Hg5S2Se3 (Cm); PET-MAD-S 1.6 (machine-learned potential); elastic Debye temperature: 143.8 K
tantalum niobium chromium carbide Ta3Nb2CrC6 (P3m1, No. 156), chromium-site manganese (MnCr), site fraction 1/4; r2SCAN+rVV10; density of states within about 0.4 eV of the Fermi level: 0.316 states/eV per atom; spin polarisation near the Fermi level: -1.84 %; net spin moment of the cell: 9.099 μB; largest spin moment on one atom: 2.758 μB
tungsten germanide WGe2 (I4/mmm, No. 139), tungsten-site bismuth (BiW), site fraction 1/9; r2SCAN+rVV10; density of states within about 0.4 eV of the Fermi level: 0.275 states/eV per atom
SrIn2Ge2O8 (P-3); rev-vdW-DF2; mean electron effective mass: 0.38 m_e
ZrPdAg intermetallic (P63/mmc, No. 194), (10-10) surface plane, 12.3 Å thick film; HSE (remark: doubtful: it includes the strain energy of another functional's geometry); surface energy: 1.84 J/m2
ScBi2Se2S2Cl (Cm); GGA-PBEsol; hole mass (harmonic mean over directions): 0.746 m_e; energy of mixing from ScBi2S4Cl and ScBi2Se4Cl in the C2/m structure: 4.094 meV/atom
4Hb-TaSe2 (P63/mmc, No. 194), tantalum-site palladium (PdTa) (site 2 of 2), site fraction 1/12; SevenNet-l3i5 (machine-learned potential) (remark: doubtful: it includes the strain energy of another functional's geometry); substitution energy: 1.41 eV
hafnium telluride Hf5Te4 (I4/m, No. 87), hafnium-site lanthanum (LaHf) (13-fold site), with 6.67% lanthanum; r²SCAN; lattice constant a: 10.82 Å; lattice constant c: 3.865 Å; mean distance from the doped site to its 13 nearest neighbours: 3.381 Å; change in volume per atom: 3.826 %
copper cobalt telluride CuCo2Te4 (I41/amd, No. 141), neutral interstitial copper (Cu(i)), periodic cell with 28 atoms; r2SCAN+rVV10; density of states within about 0.4 eV of the Fermi level: 0.327 states/eV per atom
Zn2Ag3CuSi2S8 (P1, No. 1); r²SCAN; formation energy: -0.62 eV/atom
magnesium zirconium nitride MgZrN2 (I41/amd, No. 141); DFT-LDA; theoretical band gap: 0.45 eV
HfZrTa4 (F-43m), Na substituting for Hf, 1 in 4; MACE-MPA-0 (machine-learned potential); substitution energy: 3.00 eV